DFT (r2SCAN) gives ClCs2NO3 (Pnma, #62) a r2SCAN electronic dielectric constant of 2.45.
DFT (r2SCAN) predicts that the aluminum antimonide AlSb (P6_3mc, #186) has a r2SCAN electronic dielectric constant of 10.13. In the lab, AlSb (zincblende, F-43m) shows an electronic permittivity of 10.24 (from refractive index).
DFT (r2SCAN) predicts that the barium yttrium oxide Ba3Y4O9 (P6_322, #182) has a r2SCAN electronic dielectric constant of 3.89.
DFT (r2SCAN) predicts that BiAl2S4 (P4/nnc) has a r2SCAN electronic dielectric constant of 5.72.
DFT (r2SCAN) gives the bismuth aluminum telluride BiAl2Te4 (P4/nnc, #126) a r2SCAN electronic dielectric constant of 8.73.
DFT (r2SCAN) gives Al2GeO13SiSnTi2 (P3, #143) a r2SCAN electronic dielectric constant of 3.66.
DFT (r2SCAN) gives AlCu2GaSe5Zn (P1, #1) a r2SCAN electronic dielectric constant of 7.93.
DFT (r2SCAN) predicts that AlBaO6TiY (Cm, #8) has a r2SCAN electronic dielectric constant of 4.74.
DFT (r2SCAN) predicts that AgAl3O12Si3Tl2 (Cc, #9) has a r2SCAN electronic dielectric constant of 2.61.
DFT (r2SCAN) gives the zinc beryllium selenide Zn3BeSe4 (P-43m, #215) a r2SCAN electronic dielectric constant of 6.16.
DFT (r2SCAN) predicts that the sodium scandium titanium oxide NaScTi2O6 (P2_1/m, #11) has a r2SCAN electronic dielectric constant of 3.78.
DFT (r2SCAN) gives Cs2AlRe(CN)6 (Fm-3m) a r2SCAN electronic dielectric constant of 3.68.
DFT (r2SCAN) predicts that AlAs4GeIn3Si (Cm, #8) has a r2SCAN electronic dielectric constant of 11.92.
DFT (r2SCAN) predicts that AlBS4Zn (I-4, #82) has a r2SCAN electronic dielectric constant of 5.15.
DFT (r2SCAN) predicts that the cesium magnesium chloride Cs2MgCl4 (Pnma, #62) has a r2SCAN electronic dielectric constant of 2.39.
DFT (r2SCAN) predicts that AlCuInNaTe4 (I-4, #82) has a r2SCAN electronic dielectric constant of 8.01.
DFT (r2SCAN) predicts that the beryllium aluminum oxide BeAl2O4 (Fd-3m, #227) has a r2SCAN electronic dielectric constant of 2.99.
DFT (r2SCAN) gives Ruddlesden-Popper Ba2O4Sn (I4/mmm, #139) a r2SCAN electronic dielectric constant of 3.99.
DFT (r2SCAN) gives CdGeSeTe (P3m1, #156) a r2SCAN electronic dielectric constant of 12.30.
DFT (r2SCAN) predicts that the cesium aluminum titanium oxide CsAlTiO4 (F-43m, #216) has a r2SCAN electronic dielectric constant of 2.71.
DFT (r2SCAN) gives AlCd2InSb2Te2 (C2, #5) a r2SCAN electronic dielectric constant of 9.89.
DFT (r2SCAN) gives BeGaNS (P3m1, #156) a r2SCAN electronic dielectric constant of 5.46.
DFT (r2SCAN) predicts that Br2Cl2MgNaRb (Pmc2_1, #26) has a r2SCAN electronic dielectric constant of 2.74.
DFT (r2SCAN) predicts that the thallium indium fluoride TlInF6 (Pmn2_1, #31) has a r2SCAN electronic dielectric constant of 3.03.
DFT (r2SCAN) gives the hafnium tin oxide HfSnO4 (Pmn2_1, #31) a r2SCAN electronic dielectric constant of 4.21.
DFT (r2SCAN) predicts that SrMgH4 (Cmc21) has a r2SCAN electronic dielectric constant of 3.83.
DFT (r2SCAN) gives the potassium vanadium tungsten oxide KVWO6 (Cc, #9) a r2SCAN electronic dielectric constant of 4.59.
DFT (r2SCAN) gives AlAsSi (P3m1, #156) a r2SCAN electronic dielectric constant of 9.63.
DFT (r2SCAN) gives As3I5In2Zn4 (Cmm2, #35) a r2SCAN electronic dielectric constant of 6.42.
DFT (r2SCAN) gives CaMg3(CO3)4 (R32) a r2SCAN electronic dielectric constant of 2.64.
DFT (r2SCAN) gives Ga19P7Se13 (Cm, #8) a r2SCAN electronic dielectric constant of 7.78.
DFT (r2SCAN) predicts that GaAl4As5 (P3m1) has a r2SCAN electronic dielectric constant of 8.76.